DFT results

When amorphous Ta95Al5 oxide is calculated with r2SCAN+rVV10 (remark: a learned potential made the glass), the vibrational specific heat (harmonic, T = 500 K) is 0.355 J/(g K) and the vibrational specific heat (harmonic, T = 600 K) is 0.368 J/(g K).

When amorphous C:H (5 at.% H, mass density 3.084 g cm⁻³) is calculated with r2SCAN+rVV10 (remark: a learned potential made the glass; the glass is under strong stress), the vibrational specific heat (harmonic, T = 100 K) is 0.0518 J/(g K), the vibrational specific heat (harmonic, T = 150 K) is 0.155 J/(g K), the vibrational specific heat (harmonic, T = 200 K) is 0.300 J/(g K), the vibrational specific heat (harmonic, T = 250 K) is 0.469 J/(g K), the vibrational specific heat (harmonic, T = 300 K) is 0.644 J/(g K) and the vibrational specific heat (harmonic, T = 400 K) is 0.967 J/(g K).

We ran r2SCAN on amorphous tantalum-silicon (80 at.% Ta and 20 at.% Si) (remark: a learned potential made the glass) and found that its vibrational specific heat (harmonic, T = 100 K) is 0.109 J/(g K), its vibrational specific heat (harmonic, T = 150 K) is 0.132 J/(g K), its vibrational specific heat (harmonic, T = 200 K) is 0.144 J/(g K), its vibrational specific heat (harmonic, T = 250 K) is 0.151 J/(g K), its vibrational specific heat (harmonic, T = 300 K) is 0.155 J/(g K) and its vibrational specific heat (harmonic, T = 400 K) is 0.159 J/(g K).

We ran r2SCAN+rVV10 on amorphous Sb–Te–Se (33 at.% Sb, 31 at.% Te and 36 at.% Se) (remark: a learned potential made the glass) and found that its vibrational specific heat (harmonic, T = 500 K) is 0.228 J/(g K) and its vibrational specific heat (harmonic, T = 600 K) is 0.229 J/(g K).